DFT results

[MACE-MPA-0 (machine-learned potential)] AgMoZr2 [P4/mmm]: bulk modulus B = 120 GPa
[LDA] InSb2O4Br [P4/mmm]: bulk modulus B = 91 GPa
[PBEsol] RuHf2Zr [P4mm]: bulk modulus B = 138 GPa
[PBEsol] Nb3TiB4 [Pmm2]: bulk modulus B = 264 GPa
[PBEsol] BiInK2Cl6 [R3]: bulk modulus B = 18 GPa
[PBEsol] In3P2As [Pmn21]: bulk modulus B = 63 GPa
[PBEsol] AlInCu2Ni2Ti2 [P-4m2]: bulk modulus B = 158 GPa
[PBEsol] CaBa2S3 [Immm]: bulk modulus B = 49 GPa
[PBEsol] SnAlPt [F-43m]: bulk modulus B = 125 GPa
[PBEsol] AlPd2ScSr [I-4m2]: bulk modulus B = 78 GPa
[SevenNet-l3i5 (machine-learned potential)] Ti2N2O [I4/mmm]: bulk modulus B = 180 GPa
[HSE06] Ta2BaKO6 [Fm-3m]: bulk modulus B = 206 GPa
[PET-OMAD-S (machine-learned potential)] Zn6SSe2Te3 [P3m1]: bulk modulus B = 56 GPa
[HSE06] Pt3Co [C2/m]: bulk modulus B = 227 GPa
[PBEsol] ordered Mo0.5W1.5Ta [P2/m]: bulk modulus B = 278 GPa
[PBEsol] Ge7C [Amm2]: bulk modulus B = 78 GPa
[PBEsol] HgCu2O4 [I41/amd]: bulk modulus B = 60 GPa
[PET-MAD-S 1.6 (machine-learned potential)] Ru4Ti [I4/m]: bulk modulus B = 238 GPa
[PBEsol] Ti6BAs2 [P-62m]: bulk modulus B = 161 GPa
[PBEsol] VTiC [I41md]: bulk modulus B = 180 GPa
[PBEsol] Ag2CuAl3 [P3m1]: bulk modulus B = 109 GPa
[PBEsol] SnGa2ZnN4 [I-42m]: bulk modulus B = 168 GPa
[PET-OMat-S (machine-learned potential)] PdIrTa6 [I4/mmm]: bulk modulus B = 206 GPa
[PET-OMat-S (machine-learned potential)] NbHfCSb [P63mc]: bulk modulus B = 154 GPa